According to HSE, InCl (P4/nmm) has a computed band-gap energy of 2.15 eV.